First-principles data

Formula & Symmetry & Theory & Result \\
\hline
orthorhombic TiW$_{3}$Si$_{8}$ & Pmmm, no. 47 & GGA-PBEsol & mean density of states in a window of roughly ±0.4 eV centred on E$_{F}$ 0.243 states/eV per atom; G$_{VRH}$ 172.7 GPa; E$_{VRH}$ 406.2 GPa; Poisson's ratio ν$_{H}$ in the Hill approximation 0.176; polycrystalline P-wave velocity 7.198 km s⁻¹; polycrystalline transverse sound velocity 4.515 km s⁻¹ \\
orthorhombic ZrTiVO & Immm, no. 71 & HSE & mean density of states in a window of roughly ±0.4 eV centred on E$_{F}$ 0.443 states/eV per atom; Γ-point frequency of the computational cell's topmost phonon branch 512.5 cm⁻¹; mixing energy relative to ZrTi$_{2}$O and ZrV$_{2}$O in the Cmmm structure 27.37 meV atom⁻¹ \\